[r2SCAN meta-GGA] amorphous InGaZnO₄, In atom (with a share of the trapped electrons; neighbours O at 2.06, 2.33, 2.33 and 2.45 Å; nearest metal Zn at 2.68 Å; 4.58 Å from the defect) at interstitial H (charge -1; as a hydroxyl; nearest metals Zn at 2.1 Å, Ga at 2.4 Å, In at 2.5 Å, Zn at 2.6 Å and Zn at 2.7 Å) (remark: not checked against measurements; a learned potential made the glass; metals trap two of the electrons, and in HSE06 such forms are almost never as stable as charge +1; includes a lasting rearrangement of the glass; without the cell's charged background, about 0.2 eV higher per unit of positive charge; with the core hole its sign may differ): initial-state In 1s binding-energy shift (relative to its element's mean in the defect-free film) = 0.13 eV, initial-state In 1s binding-energy shift (relative to the same atom without the defect) = 0.20 eV